Computed values

L12 FeNi3, neutral V_{Ni} defect, 32-atom cell, Ni-rich by PET-OMat-S (machine-learned potential) -> defect formation enthalpy ΔHf 1.8 eV
ordered GeS0.5Se0.5 (Pmc2_1, no. 26), atomically thin sheet, 1 layer by rev-vdW-DF2 -> E_vac − E_CBM 3.5 eV